Calculated properties

With r2SCAN+U, we obtain for AgNiIrF6 in P-31c a root-mean-square displacement of fluorine along the c axis at 298 K of 0.151 Å and an rms displacement of F perpendicular to c at 298 K of 0.126 Å.
With DFT-r2SCAN, we obtain for Ca1 Lu2 O4 in #62 a root-mean-square displacement of calcium atoms along a at 298 K of 0.091 Å, an rms displacement of Ca along the b axis at 298 K of 0.085 Å, a root-mean-square displacement of calcium along the c axis at 298 K of 0.085 Å, a root-mean-square displacement of lutetium atoms along a at 298 K of 0.068 Å, an rms displacement of Lu along the b axis at 298 K of 0.058 Å and a root-mean-square displacement of lutetium along the c axis at 298 K of 0.064 Å.
With r2SCAN+U, we obtain for β-MnTe$_{2}$O$_{5}$ a root-mean-square displacement of oxygen atoms along a at 298 K of 0.122 Å, an rms displacement of O along the b axis at 298 K of 0.113 Å and a root-mean-square displacement of oxygen along the c axis at 298 K of 0.127 Å.
With r2SCAN+U, we obtain for Ca1 O6 W2 in #12 a root-mean-square displacement of calcium atoms along a at 298 K of 0.092 Å, an rms displacement of Ca along the b axis at 298 K of 0.097 Å, a root-mean-square displacement of calcium along the c axis at 298 K of 0.080 Å, a root-mean-square displacement of tungsten atoms along a at 298 K of 0.064 Å, an rms displacement of W along the b axis at 298 K of 0.070 Å and a root-mean-square displacement of tungsten along the c axis at 298 K of 0.084 Å.
Calculations on Ga2 In1 N3 in #9 with DFT-r2SCAN yield a root-mean-square displacement of indium atoms along a at 298 K of 0.066 Å, an rms displacement of In along the b axis at 298 K of 0.066 Å, a root-mean-square displacement of indium along the c axis at 298 K of 0.068 Å, a root-mean-square displacement of gallium atoms along a at 298 K of 0.062 Å, an rms displacement of Ga along the b axis at 298 K of 0.061 Å and a root-mean-square displacement of gallium along the c axis at 298 K of 0.063 Å.
With DFT-r2SCAN, we obtain for Br1 Co2 Na5 S4 in #107 a root-mean-square displacement of sodium along the c axis at 298 K of 0.155 Å, an rms displacement of Na perpendicular to c at 298 K of 0.148 Å, a root-mean-square displacement of cobalt along the c axis at 298 K of 0.105 Å, an rms displacement of Co perpendicular to c at 298 K of 0.108 Å, a root-mean-square displacement of sulfur along the c axis at 298 K of 0.108 Å and an rms displacement of S perpendicular to c at 298 K of 0.111 Å.
Calculations on Al2 Fe3 Si3 in #2 with DFT-r2SCAN yield a root-mean-square displacement of iron atoms along a at 298 K of 0.054 Å, an rms displacement of Fe along the b axis at 298 K of 0.052 Å, a root-mean-square displacement of iron along the c axis at 298 K of 0.052 Å, a root-mean-square displacement of aluminum atoms along a at 298 K of 0.069 Å, an rms displacement of Al along the b axis at 298 K of 0.067 Å and a root-mean-square displacement of aluminum along the c axis at 298 K of 0.080 Å.
With r2SCAN+rVV10, we obtain for C6 Fe1 N6 Sn2 in #147 a root-mean-square displacement of iron along the c axis at 298 K of 0.105 Å, an rms displacement of Fe perpendicular to c at 298 K of 0.094 Å, a root-mean-square displacement of tin along the c axis at 298 K of 0.117 Å, an rms displacement of Sn perpendicular to c at 298 K of 0.112 Å, a root-mean-square displacement of carbon along the c axis at 298 K of 0.120 Å and an rms displacement of C perpendicular to c at 298 K of 0.109 Å.
Calculations on BaY2GeN4 in Cmcm with DFT-r2SCAN yield a root-mean-square displacement of barium atoms along a at 298 K of 0.073 Å, an rms displacement of Ba along the b axis at 298 K of 0.074 Å, a root-mean-square displacement of barium along the c axis at 298 K of 0.099 Å, a root-mean-square displacement of yttrium atoms along a at 298 K of 0.059 Å, an rms displacement of Y along the b axis at 298 K of 0.062 Å and a root-mean-square displacement of yttrium along the c axis at 298 K of 0.063 Å.
Calculations on Rh2 Ta1 in #62 with DFT-r2SCAN yield a root-mean-square displacement of tantalum atoms along a at 298 K of 0.063 Å, an rms displacement of Ta along the b axis at 298 K of 0.064 Å, a root-mean-square displacement of tantalum along the c axis at 298 K of 0.064 Å, a root-mean-square displacement of rhodium atoms along a at 298 K of 0.068 Å, an rms displacement of Rh along the b axis at 298 K of 0.067 Å and a root-mean-square displacement of rhodium along the c axis at 298 K of 0.069 Å.
With r2SCAN+U, we obtain for perovskite CaMnO$_{3}$ in #62 a root-mean-square displacement of calcium atoms along a at 298 K of 0.077 Å, an rms displacement of Ca along the b axis at 298 K of 0.074 Å, a root-mean-square displacement of calcium along the c axis at 298 K of 0.075 Å, a root-mean-square displacement of manganese atoms along a at 298 K of 0.051 Å, an rms displacement of Mn along the b axis at 298 K of 0.051 Å and a root-mean-square displacement of manganese along the c axis at 298 K of 0.051 Å.
With DFT-r2SCAN, we obtain for K1 O3 Pd1 Pr1 in #12 a root-mean-square displacement of potassium atoms along a at 298 K of 0.104 Å, an rms displacement of K along the b axis at 298 K of 0.126 Å, a root-mean-square displacement of potassium along the c axis at 298 K of 0.106 Å, a root-mean-square displacement of praseodymium atoms along a at 298 K of 0.063 Å, an rms displacement of Pr along the b axis at 298 K of 0.070 Å and a root-mean-square displacement of praseodymium along the c axis at 298 K of 0.091 Å.